{"formula": "PuIn3Y2Te6", "sg": "C2/m", "xc": "r²SCAN+rVV10", "E_f [eV/atom]": -1.08}
{"formula": "Cu4TiHf", "sg": "Cmmm", "xc": "r2SCAN", "second-order elastic constant C44 [GPa]": 68.6, "second-order elastic constant C55 [GPa]": 3.0, "second-order elastic constant C66 [GPa]": 68.4}